Simulation summary

Formula & Symmetry & Case & Functional & Remark & Result \\
\hline
LaSnSe & P4/nmm & (100) surface, 16.7 Å film & r²SCAN & doubtful & D(E) averaged from about 0.2 eV below to about 0.2 eV above EF 0.400 states/eV per atom \\
Ca2Pd2Cu & Fdd2 & - & PBEsol & - & D(E) averaged from about 0.2 eV below to about 0.2 eV above EF 0.379 states/eV per atom; isotropic shear modulus μ (Hill approximation) 25.87 GPa; VRH Young's modulus 68.59 GPa; Voigt-Reuss-Hill Poisson ratio ν_VRH 0.326; vL (polycrystal) 4.122 km/s; aggregate shear-wave velocity VS 2.096 km/s \\